Compound & System & Method & Remark & Arithmetic mean of the unsigned ⁷¹Ga quadrupole couplings C_Q (eQV_zz/h) at 9 such gallium sites [MHz] & min abs(C_Q) of ⁷¹Ga for 9 sites with Ga as that atom [MHz] & Largest magnitude of the ⁷¹Ga quadrupole coupling constant C_Q over 9 sites where the metal is Ga [MHz] & 1σ spread in the absolute ⁷¹Ga quadrupole coupling constant C_Q across 9 sites where the atom is Ga [MHz] \\
\hline
amorphous In-Ga-Zn oxide (In:Ga:Zn = 3:2:1) & nearest metal to an H on metal at an O vacancy holding two H (charge 0) & r²SCAN & such values missed their lab check; a learned potential made the glass; some sites include a lasting rearrangement of the glass & 16.5 & 4.6 & 38.1 & 10.7 \\